First-principles data

Compound; Space group; Theory; Result
URh2Ge2; P4/nmm; DFT-r2SCAN; E_f -0.71 eV/atom
EuC2; C2/c; DFT-r2SCAN; "Eu 5d electron count per atom (filled states) 1.3; occupied Eu 5d band center relative to the Fermi level -4.24 eV; Eu 4f electron count per atom (filled states) 6.7; occupied Eu 4f band center relative to the Fermi level -0.23 eV; C 2p electron count per atom (filled states) 3.0; occupied C 2p band center relative to the Fermi level -4.14 eV"
Tl2TcBr2F4; C2/m; r²SCAN+rVV10; "effective electron mass at 3° to the [10−1] direction 2.1 m₀; electron effective mass in a direction tilted 26 degrees from the perpendicular to the ab plane 6.4 m₀; electron effective mass me* along the b direction 6.8 m₀"
La2NiRh3; R-3m; DFT-r2SCAN; "NN Ni–Rh separation 2.62 angstrom; NN La–Rh separation 3.01 angstrom"
Ba3Mn3N5; P-1; DFT-r2SCAN; "NN Mn–N separation 1.73 angstrom; NN Ba–N separation 2.73 angstrom"
Zr2Ti3Ga4; P2_1/c; DFT-r2SCAN; E_f -0.62 eV/atom
La5NiRe3O16; P-1; r²SCAN+U; E_f -2.87 eV/atom
Bi4MnS7; C2/m; r²SCAN+rVV10; band center ε_3p − E_VBM of occupied S states -2.86 eV
C15H15NO6S; P-1; r²SCAN+rVV10; average volume per atom 9.6 Å³ per atom
MgRh2Al2; P4/mbm; DFT-r2SCAN; "real permittivity ε′ at 633 nm -3.9; imaginary part of the dielectric function at 633 nm 15"
Y4Ni2In5; P2/m; DFT-r2SCAN; E_f -0.55 eV/atom
FeTiF6; C2; DFT-HSE06; magnitude of the largest Fe magnetic moment within atomic spheres 3.50 Bohr magnetons